Simulation summary

Within GFN1-xTB (tight binding), Bi₄SeSTe₄ (C2/m) (C2/m order with 100% unlike pairs) is found to have an atomic volume of 28.2 A^3/atom. Within SevenNet-0 (machine-learned potential), LaPtGe₂ (Cmcm) is found to have an atomic volume of 21.5 A^3/atom. Within r2SCAN, Ir₄Ni₅ (I4/mmm) is found to have an atomic volume of 12.7 A^3/atom. Within PBEsol, BaSrCa2Zn2N4 (Amm2) is found to have an atomic volume of 18.2 A^3/atom.